Within scalar-relativistic r²SCAN, an isolated pair of neutral Ga and Re atoms (lowest electronic state found, head-on collision, by centre-of-mass energy) (remark: not checked against measurements) is found to have a distance of closest approach (at 300 eV) of 0.883 Å, a distance of closest approach (at 1000 eV) of 0.661 Å and a distance of closest approach (at 3000 eV) of 0.4872 Å.
gaseous Sn(tBu) (name: (tert-butyl)tin) was studied in binary-encounter-Bethe (BEB) theory on Hartree-Fock orbitals with an ωB97M-V threshold (remark: not checked against measurements), where its peak total electron-impact ionization cross section equals 15.7 Å² and its electron energy at the peak of the ionization cross section equals 63 eV.
rock-salt MgO ((001) film at +1% biaxial strain, space group I4/mmm, pseudocubic axes a ≤ b, single domain at 0 K and fixed strain) was studied in DFT (LDA) (remark: not checked against measurements; r2SCAN+rVV10 misses the rise in permittivity seen in real (Be,Mg)O films), where its permittivity between fields of ±1 MV/cm (normal to the film) equals 8.63, its polarization induced by 1 MV/cm (normal to the film) equals 0.68 μC/cm² and its energy density stored at 1 MV/cm (normal to the film) equals 0.34 J/cm³.
the elementary step CH2N(CH2)CHC(CH2)O* + * → CH2NCHC(CH2)O* + CH2* on Cu(111) was studied in rev-vdW-DF2 (remark: not checked against measurements), where its reaction energy (each species adsorbed separately) equals 0.67 eV.
Within HSE06 (partly with r²SCAN force constants) + T-matrix and Boltzmann transport, B on C's site in C (Fd-3m) (neutral, 1 unpaired electron, 1e20 defects/cm³) (remark: the same calculation in r2SCAN missed its lab check; leaves out scattering by the defect's spin or reorientation; the change in the bonds probably reaches beyond the atoms calculated; rough, as its electronic state depends on the k-points; the force constants are rough) is found to have a lattice thermal conductivity at 300 K (free paths limited by boundaries to 20 nm) of 72.2 W/(m K), a lattice thermal conductivity at 300 K (free paths limited by boundaries to 100 nm) of 247 W/(m K) and a lattice thermal conductivity at 300 K (free paths limited by boundaries to 1000 nm) of 714 W/(m K).
Within r²SCAN-D4//ωB97X-D3(BJ), the gas-phase dissociative ionization e⁻ + AlHMe2 → AlHMe + CH3⁺ + 2 e⁻ (remark: not checked against measurements) is found to have a thermochemical threshold energy at 0 K of 13.40 eV.
Within ωB97M-V//ωB97X-D3(BJ), the gas-phase reaction MoH2F⁻ → MoH2 + F⁻ (remark: not checked against measurements) is found to have a dissociation energy at 0 K of 3.31 eV.
Within LAK on r²SCAN geometries, an In atom (neighbours O at 2.09, 2.09, 2.14, 2.19 and 2.27 Å; nearest metal Zn at 2.90 Å; 4.08 Å from the defect) at an O vacancy holding one H (charge 0; as H on metal; the missing O was bonded to 2 In and 1 Ga; nearest metals Ga at 1.7 Å, In at 1.9 Å, Ga at 3.3 Å, In at 3.4 Å and Zn at 3.7 Å) in amorphous InGaZnO4 of low density (4.75 g/cm³) (remark: a learned potential made the glass; this form is never the stable one in HSE06) is found to have a net s spin on the atom (in its PAW sphere) of 0.008 electrons, a net p spin on the atom (in its PAW sphere) of 0.006 electrons and a net d spin on the atom (in its PAW sphere) of 0.002 electrons.
Within B3LYP-D4/C-PCM, the fourth transition state in the aqueous cleavage of the Hf-O bond of Hf(OH)3-OHf(OH)3 (a cluster model of HfO2) by HF2⁻ (2 further explicit waters, etchant at 1 mol/L, a path on which the metal first binds the new group; at this point: Hf-O breaks) is found to have a Hf-O distance (bond to the leaving group) of 3.314 Å and a magnitude of the imaginary frequency of 73 cm-1.
Within r²SCAN+rVV10, the reaction MoF6 → MoF5* + F* at a full inhibitor layer of bis(dimethylamino)dimethylsilane (bound by SiMe2(NMe2)2 + H* → SiC4H12N* + C2H7N; 2.1 per nm²), less one molecule per cell, on amorphous SiO2 with 4.1 OH/nm² (1.45 nm² cell) (remark: not checked against measurements; one patch of a glass that a learned potential made; the reference layer relaxed to a lower form; the slab has a lower form) is found to have a transition-state energy (relative to the separated reactants) of 1.14 eV.
an isolated pair of neutral Al and Ar atoms (lowest electronic state found) was studied in scalar-relativistic r²SCAN, where its energy of the next electron configuration found above the lowest (2.6 Å apart) equals 0.95 eV, its energy of the next electron configuration found above the lowest (2.8 Å apart) equals 0.67 eV, its energy of the next electron configuration found above the lowest (3 Å apart) equals 0.46 eV and its energy of the next electron configuration found above the lowest (3.25 Å apart) equals 0.28 eV.
a ferroelectric Pca2_1 Hf0.5Zr0.5O2(001) film sandwiched between Mo(110) electrodes under short-circuit conditions (8 cation planes thick, ordered alloy, bcc Mo strained to fit the film, abrupt single-domain model, polarization counted from cubic fluorite, with 1 O removed for each outermost cation at its top interface, at the bottom electrode) was studied in PBEsol with a finer k-mesh on r²SCAN+rVV10 geometries (remark: the same calculation in r2SCAN+rVV10 missed its lab check; includes any change in the interface's bonding), where its change in the electron barrier on polarization switching (pointing away from the electrode minus toward it) equals -0.08 eV.
Within ωB97M-V//ωB97X-D3(BJ), the gas-phase ion-pair formation e⁻ + isoprene → CH3C(CH2)CHCH⁺ (rearranged) + H⁻ + e⁻ (parent molecule: 2-methyl-1,3-butadiene) (remark: not checked against measurements) is found to have a thermochemical threshold energy at 0 K of 10.67 eV.
Within PBE0-D3(BJ), the gas-phase reaction IrHF5 → IrF4 + HF (remark: not checked against measurements) is found to have a reaction enthalpy at 298 K of -179.8 kJ/mol and a reaction entropy at 298 K and 1 bar of 141 J/(mol K).
The reaction Si-N + HF → Si-F + H-N of one molecule with one Si-N bond in a-SiOCN containing 11 at.% H (Si40O40N18C10H14 cell) (mean over 3 typical bonds) was studied in r²SCAN on r²SCAN+rVV10 geometries (remark: the same calculation in r2SCAN+rVV10 missed its lab check on reaction energies; the glass is a bond-switching model; at some sites the attacked bond doesn't fully break), where its reaction energy (from the free gas and the empty glass, negative if favourable) equals 0.60 eV.
Within DFT (r2SCAN), GaN (P63mc) (wurtzite structure, in tension along [10-11], other stresses relaxed) is found to have a transverse strain (perpendicular to the load and to [-12-10], at 1% tensile strain) of -0.3 %, a transverse strain (perpendicular to the load and to [-12-10], at 2.5% tensile strain) of -0.9 %, a transverse strain (perpendicular to the load and to [-12-10], at 5% tensile strain) of -1.7 %, a transverse strain (perpendicular to the load and to [-12-10], at 7.5% tensile strain) of -2.6 %, a transverse strain (perpendicular to the load and to [-12-10], at 10% tensile strain) of -3.4 % and a transverse strain (perpendicular to the load and to [-12-10], at 12.5% tensile strain) of -4.2 %.
MeSH adsorbed on Si(100)-(2×1), with one Cl on each dimer atom (coverage 0.85 per nm², intact) was studied in rev-vdW-DF2//r²SCAN+rVV10 (remark: not checked against measurements), where its adsorption energy (negative if bound) equals -0.20 eV.
Within RPBE//rev-vdW-DF2, the reaction H2* → 2 H* on Rh(111) precovered with 2.5 acac per nm² (1.57 nm² cell, acac: acetylacetonate) (remark: not checked against measurements) is found to have a reaction energy (each species adsorbed separately) of -0.62 eV.
pseudomorphic Os/Pd(110) (2 monolayers) was studied in r²SCAN+rVV10 (remark: the slab's magnetism may be an artefact), where its work function equals 4.81 eV, its shortest distance from the first layer to substrate Pd equals 2.83 Å, its Bader charge per atom of the first layer equals 0.08 e, its magnitude of the top layer's Hirshfeld spin moment per atom equals 0.05 μB and its top layer's d-band centre relative to the Fermi level equals -1.61 eV.
Within RPBE//r²SCAN+rVV10, the removal of one surface atom as GeCl(g) on Si0.5Ge0.5(100)-(2×1), with one H on each dimer atom, after replacing 6.5 H per nm² by Cl (1.23 nm² cell) (remark: not checked against measurements; an upper bound; one random arrangement of the alloy) is found to have a removal energy (at the easiest site found, with any ligands taken from the surface) of 3.71 eV.
the gas-phase silylation CoCp2 + SiH4 → Co(SiH3)Cp + CpH was studied in PW6B95-D3(BJ)//ωB97X-D3(BJ) (remark: not checked against measurements; the saddle lies below the separated products; part of the path wasn't followed, so the barrier may be higher), where its activation enthalpy at 298 K (from separated reactants, doublet path) equals 128.3 kJ/mol.
Within r²SCAN-D4//ωB97X-D3(BJ), the gas-phase ion-pair formation e⁻ + Ru(CO)3(py) → Ru(CO)3⁻ + pyridine⁺ + e⁻ (py: pyridine) (remark: not checked against measurements) is found to have a thermochemical threshold energy at 0 K of 8.53 eV.
Within r²SCAN+rVV10, single Mo atom on free-standing graphene with a six-atom vacancy (one ring removed) whose 6 edge atoms are substituted by N (where it lands) is found to have a Bader charge of Mo of 1.35 e and a shortest Mo-N distance of 2.12 Å.
Within PBEsol ΔSCF on r²SCAN+rVV10 geometries, a surface Hf atom (bonded to 6 O, and to F of the adsorbate; 1.6 Å below the adsorbate-free surface's top heavy atom; one of 2 alike) beside intact adsorbed BF3 on hydroxylated m-HfO2(-111) slab with 2.3 singly coordinated and 2.3 bridge-bonded OH groups per nm² of surface (coverage 0.76 per nm²) (remark: its lab check passed, but had no case like this; its calibration, in a metal, may not carry over; less sure for a transition metal in a compound) is found to have a core-level Hf 4f7/2 binding energy (from the vacuum level of the adsorbate-free surface, calibrated to one measured line) of 21.36 eV.
The reaction LiI* → Li vacancy + LiI(g) at a top Li atom (originally bonded to 5 F) on LiF(100) (1.18 nm² cell) was studied in RPBE//r²SCAN+rVV10 (remark: not checked against measurements), where its desorption energy of the etch product equals 2.20 eV.
An O atom (bonded to 2 In and 2 Zn; 3.40 Å from the defect) at an O vacancy (charge +2; the missing O was bonded to 2 In, 1 Ga and 1 Zn; nearest metals In at 2.3 Å, In at 2.3 Å, Zn at 2.5 Å, Ga at 2.9 Å and In at 3.3 Å) in amorphous In-Ga-Zn oxide (In:Ga:Zn = 5:1:3) was studied in DFT (r2SCAN) (remark: such values missed their lab check; a learned potential made the glass; the structure isn't a minimum in HSE06; includes a lasting rearrangement of the glass), where its quadrupole coupling C_Q of ¹⁷O equals 3.38 MHz and its field-gradient asymmetry η equals 0.59.
Within HSE06 ΔSCF on r²SCAN+rVV10 geometries, an N atom (in C6H20N4Ta; bonded to 2 H and Ta; accepting an H bond from N) of the adsorbed product of the step N-Ta(NMe2)4* + NH3 → N-Ta(NH2)(NMe2)3* + HNMe2 (earlier: Ta(NMe2)5 binds at N-H and loses NMe2 as HNMe2) on β-Si3N4(0001) (6.0 NH2/nm², 6.0 NH/nm²) (coverage 0.67 per nm²) (remark: not checked against measurements; the product may have lower forms) is found to have a core-level N 1s binding-energy shift (relative to N bonded to 3 H in gaseous NH3) of -3.61 eV.
Within RPBE//rev-vdW-DF2, the reaction CH3CHCH2* → CH3CHCH* + H* on Si-terminated tetragonal MoSi2(112) (remark: the surface itself rearranges) is found to have an activation barrier from the adsorbed reactant of 1.33 eV and an energy of the transition state relative to the gas-phase reactant of 0.83 eV.
An H atom (of a hydroxyl; nearest O at 0.976 and 2.00 Å; its O has In at 2.07 Å (which has 5 O), In at 2.14 Å (6 O)) at interstitial H (charge +1; as a hydroxyl; nearest metals In at 2.6 Å, Ga at 2.6 Å, In at 2.8 Å, In at 3.1 Å and In at 3.1 Å) in amorphous indium gallium zinc oxide with an atomic ratio of In:Ga:Zn = 3:2:1 was studied in DFT (r2SCAN) (remark: such values missed their lab check, which had only other elements; a learned potential made the glass; includes a lasting rearrangement of the glass), where its quadrupole coupling C_Q of ²H equals 0.258 MHz and its field-gradient asymmetry η equals 0.04.
BF3 adsorbed at the bare (010) face of β-Ga2O3 (coverage 0.73 per nm², intact) was studied in HSE06-D3//r²SCAN+rVV10 (remark: not checked against measurements; the surface is metastable, as it has a lower form), where its adsorption energy (negative if bound) equals -2.38 eV.
the gas-phase reaction NiBr2 + NH3 → NiBr(NH2) + HBr was studied in CCSD(T)//PBE0-D3(BJ) (remark: not checked against measurements; the program warned about an electronic state), where its reaction enthalpy at 298 K equals 74.8 kJ/mol.
Within hybrid DFT (HSE06), In on Si's site in 4H-SiC (P63mc) (4H polytype, charge 0, spin 1/2, on the hexagonal site of Si, about C1 symmetry, nucleus: C with 3 Si at 1.85 to 1.86 Å and 1 In at 2.18 Å, with the most spin) is found to have an isotropic ¹³C hyperfine coupling a of 28.1 MHz, an axial ¹³C hyperfine coupling b (A∥ = a + 2b) of 30.4 MHz, a net spin on the atom (in its Voronoi cell) of 0.312 electrons, a net s spin on the atom (in its PAW sphere) of 0.010 electrons and a net p spin on the atom (in its PAW sphere) of 0.172 electrons.